formula  case  functional  remark  result
an uncharged 180° domain wall in an SnS-type monolayer of SnGeS2 (Ge and S above, Sn and S below)  started on a row with an upper metal, two walls per 10 cells  r2SCAN+rVV10  not checked against measurements; the wall may be at a saddle, and functionals differ widely  σDW (negative if stripe domains are more stable) 149.03 meV/Å; domain-wall width estimated from the steepest between-row gradient 5.4 Å; maximum polar displacement within a domain as a fraction of the single-domain value 1.11
uncharged 180° domain wall in an NbOI2-type monolayer of NbOClI (Cl and I on alternate bridges, with the metals paired across Cl)  started between two pairs of chains, two walls per 4 cells  PBEsol  not checked against measurements; the wall may be at a saddle, and functionals differ widely  σDW (negative if stripe domains are more stable) -0.03 meV/Å; domain-wall width estimated from the steepest between-row gradient 4.4 Å; maximum polar displacement within a domain as a fraction of the single-domain value 0.99
1L PbGeS2 (SnS-type, Ge/S upper sublayer, Pb/S lower sublayer) with a neutral 180° domain wall  started between two rows, two walls per 10 cells  r2SCAN+rVV10  not checked against measurements; the wall may be at a saddle, and functionals differ widely  σDW (negative if stripe domains are more stable) 70.47 meV/Å; domain-wall width estimated from the steepest between-row gradient 3.7 Å; maximum polar displacement within a domain as a fraction of the single-domain value 1.06
uncharged 180° domain wall in an SnS-type monolayer of Ge2SSe (Ge and S above, Ge and Se below)  started between two rows, two walls per 6 cells  PBEsol  not checked against measurements; the wall may be at a saddle, and functionals differ widely  σDW (negative if stripe domains are more stable) 43.23 meV/Å; maximum polar displacement within a domain as a fraction of the single-domain value 0.83